Computed values

mBEEF run on spinel MgV2O4 (Fd-3m), Ca substituting for V, 12.5% Ca (remark: not the ground state) finished: spin polarisation near the Fermi level = 100 %, net spin moment of the cell = 13 μB, largest spin moment on one atom = 1.879 μB
rVV10+U run on cubic Fr2CuF6 (Fm-3m), Cl replacing F (Cl_F), 1 out of 24 finished: spin polarisation near the Fermi level = -4.91 %, net spin moment of the cell = 4.731 μB, largest spin moment on one atom = 0.620 μB
r²SCAN run on tetragonal nickel aluminum oxide (I41/amd), Ta replacing Ni (Ta_Ni), 1 out of 4 finished: spin polarisation near the Fermi level = -18.67 %, net spin moment of the cell = 3 μB, largest spin moment on one atom = 1.387 μB
LDA run on DyAl3, (111) film, about 7 Å thick (remark: doubtful) finished: spin polarisation near the Fermi level = -78.66 %
PBEsol run on (100)-oriented tetragonal Ca2CuFeO3Se surface (P4/nmm), film thickness 5.7 Å (remark: doubtful) finished: spin polarisation near the Fermi level = -42.08 %
r²SCAN run on (110)-oriented tetragonal MnFe2PdNi2 surface (P4/mmm), film thickness 3.7 Å (remark: doubtful) finished: spin polarisation near the Fermi level = -65.99 %
HSE06 run on TaNb2MoS8 (P1), Fe substituting for Nb (site 2 of 2), 1 in 4 finished: spin polarisation near the Fermi level = 55.45 %, net spin moment of the cell = 1.008 μB, largest spin moment on one atom = 3.217 μB
HSE06 run on (100)-oriented tetragonal FePt4Ni3 surface (I4/mmm), film thickness 3.8 Å (remark: doubtful) finished: spin polarisation near the Fermi level = -54.44 %